Simulation summary

Task: estimate the scalar-relativistic LDA result for the Ne + Cr system (two neutral atoms in free space) (lowest state identified, spin-unrestricted SCF) (remark: unlike r2SCAN's).
Answer: net number of unpaired spins (1.6 Å apart) 4

Q: What does scalar-relativistic Hartree-Fock give for the Ne + S system (two neutral atoms in free space) (lowest state identified, spin-unrestricted SCF) (remark: unlike r2SCAN's)?
A: The net number of unpaired spins (0.15 Å apart) is 0.00, the net number of unpaired spins (0.2 Å apart) is 0.00 and the net number of unpaired spins (0.25 Å apart) is 0.00.

Task: estimate the scalar-relativistic r2SCAN result for the B + Cd system (two neutral atoms in free space) (lowest state identified, spin-unrestricted SCF).
Answer: net number of unpaired spins (0.4 Å apart) 1, net number of unpaired spins (0.45 Å apart) 1, net number of unpaired spins (0.5 Å apart) 3, net number of unpaired spins (0.6 Å apart) 1, net number of unpaired spins (0.7 Å apart) 1 and net number of unpaired spins (0.8 Å apart) 1

Q: What does scalar-relativistic r2SCAN give for an isolated pair of neutral Na and Ga atoms (lowest electronic state found, spin-unrestricted)?
A: The net number of unpaired spins (0.15 Å apart) is 0.00, the net number of unpaired spins (0.2 Å apart) is 0.00, the net number of unpaired spins (0.25 Å apart) is 2, the net number of unpaired spins (0.3 Å apart) is 2, the net number of unpaired spins (0.35 Å apart) is 2 and the net number of unpaired spins (0.4 Å apart) is 2.

Task: estimate the scalar-relativistic MP2 result for an isolated pair of neutral Rb and In atoms (lowest electronic state found, spin-unrestricted) (remark: unlike r2SCAN's).
Answer: net number of unpaired spins (0.5 Å apart) 2

Q: What does scalar-relativistic LDA give for the Si + Ti system (two neutral atoms in free space) (lowest state identified, spin-unrestricted SCF) (remark: unlike r2SCAN's)?
A: The net number of unpaired spins (0.3 Å apart) is 4, the net number of unpaired spins (1.3 Å apart) is 0.00 and the net number of unpaired spins (2 Å apart) is 0.00.

Q: What does scalar-relativistic r2SCAN give for the Li + Tl system (two neutral atoms in free space) (lowest state identified, spin-unrestricted SCF)?
A: The net number of unpaired spins (0.125 Å apart) is 2, the net number of unpaired spins (0.15 Å apart) is 2, the net number of unpaired spins (0.2 Å apart) is 2, the net number of unpaired spins (0.25 Å apart) is 2, the net number of unpaired spins (0.3 Å apart) is 2 and the net number of unpaired spins (0.35 Å apart) is 2.

Task: estimate the scalar-relativistic r2SCAN result for the C + Ca system (two neutral atoms in free space) (lowest state identified, spin-unrestricted SCF).
Answer: net number of unpaired spins (0.6 Å apart) 0.00, net number of unpaired spins (0.7 Å apart) 0.00, net number of unpaired spins (0.8 Å apart) 0.00, net number of unpaired spins (0.9 Å apart) 0.00, net number of unpaired spins (1 Å apart) 0.00 and net number of unpaired spins (1.1 Å apart) 0.00

Task: estimate the scalar-relativistic r2SCAN result for an isolated pair of neutral Li and Se atoms (lowest electronic state found, spin-unrestricted).
Answer: net number of unpaired spins (1.4 Å apart) 1, net number of unpaired spins (1.5 Å apart) 1, net number of unpaired spins (1.6 Å apart) 1, net number of unpaired spins (1.8 Å apart) 1 and net number of unpaired spins (2 Å apart) 1

Task: estimate the scalar-relativistic r2SCAN result for the Be + Cs system (two neutral atoms in free space) (lowest state identified, spin-unrestricted SCF).
Answer: net number of unpaired spins (2.6 Å apart) 1, net number of unpaired spins (2.8 Å apart) 1, net number of unpaired spins (3 Å apart) 1 and net number of unpaired spins (3.25 Å apart) 1

Task: estimate the scalar-relativistic MP2 result for the Na + Ru system (two neutral atoms in free space) (lowest state identified, spin-unrestricted SCF) (remark: unlike r2SCAN's).
Answer: net number of unpaired spins (0.6 Å apart) 3 and net number of unpaired spins (0.9 Å apart) 3